| crystal | symmetry | system | functional | remark | result |
|---|---|---|---|---|---|
| Cr₆Cu₂CN | Fm3̄m | biaxially strained by +2.4% in the (111) plane | GGA-PBEsol | - | DOS within ~0.2 eV of EF 1.338 states/eV per atom; E(ε) − E(0) 11.60 meV/atom; mean in-plane stress (negative in compression) 7.341 GPa |
| NiAs-type MoN | P63/mmc | -1.5% biaxial strain in the (11-20) plane | GGA-PBE | - | DOS within ~0.2 eV of EF 0.463 states/eV per atom; Fermi velocity averaged over the Fermi surface 6.907 10⁵ m/s; E(ε) − E(0) 10.51 meV/atom; mean in-plane stress (negative in compression) -11.27 GPa |
| Re₆PbGeC₂ | P4/mmm | - | RPBE | - | DOS within ~0.2 eV of EF 0.974 states/eV per atom |
| Nb₃MoN₄ | Pmm2 | +4.5% uniaxial strain parallel to [010] | GGA-PBE | - | DOS within ~0.2 eV of EF 0.316 states/eV per atom |
| CoNi3Ge4 | Pm | - | GGA-PBE | - | DOS within ~0.2 eV of EF 0.329 states/eV per atom |
| TaCu | P-6m2 | - | LDA (VWN) | - | DOS within ~0.2 eV of EF 0.647 states/eV per atom; Fermi velocity averaged over the Fermi surface 4.808 10⁵ m/s |
| L12 AgPt₃ | Pm3̄m | -1.5% uniaxial strain parallel to [001] | PW91 | - | DOS within ~0.2 eV of EF 0.930 states/eV per atom; Fermi velocity averaged over the Fermi surface 4.195 10⁵ m/s |
| GePbCSn | P-4m2 | -2.4% biaxial strain in the (001) plane, other dimensions held | PBE+D3(BJ) | doubtful | DOS within ~0.2 eV of EF 0.206 states/eV per atom; E(ε) − E(0) 12.73 meV/atom |
| AgZr₂ | I4/mmm | - | DFT-LDA | - | DOS within ~0.2 eV of EF 0.661 states/eV per atom; Fermi velocity averaged over the Fermi surface 4.138 10⁵ m/s |
| Co₄SnP | P6̄m2 | - | GGA-PBE | - | DOS within ~0.2 eV of EF 1.022 states/eV per atom; spin polarisation in the vicinity of the Fermi level -13.39 %; largest on-site spin moment 0.598 Bohr magnetons |
| MoVS3Te | P3m1 | +1.2% biaxial strain in the (0001) plane | PBE+D3(BJ) | doubtful: the average over energy may be far from the value at the Fermi level itself, and can even change the other way | DOS within ~0.2 eV of EF 0.400 states/eV per atom; spin polarisation in the vicinity of the Fermi level -56.12 % |
| Y₂PdZnSn₄ | P4/mmm | - | GGA-PBEsol | - | DOS within ~0.2 eV of EF 0.429 states/eV per atom |
| NaCl-type SnAs | - | - | GGA-PBEsol | doubtful | DOS within ~0.2 eV of EF 0.333 states/eV per atom |
| MoReS₄ | P6̄m2 | at 6 GPa | rev-vdW-DF2 | - | DOS within ~0.2 eV of EF 0.492 states/eV per atom |
| ScTiN₂ | Pmmn | - | GGA-PBEsol | - | DOS within ~0.2 eV of EF 0.300 states/eV per atom |
| LiMg₂Pt | Fm3̄m | biaxially strained by -1% in the (001) plane | GGA-PBEsol | - | DOS within ~0.2 eV of EF 0.363 states/eV per atom; Fermi velocity averaged over the Fermi surface 8.151 10⁵ m/s; E(ε) − E(0) 0.700 meV/atom; mean in-plane stress (negative in compression) -0.709 GPa |